formula; space group; case; theory; calculated band gap [eV]
hexagonal TiMnGaC; P6_3mc; (10-10) surface plane, film thickness 10.2 Å; PBEsol; 0.00
rhombohedral LaYBiTe; R3m; (11-20) surface plane, film thickness 6.7 Å; LDA; 0.00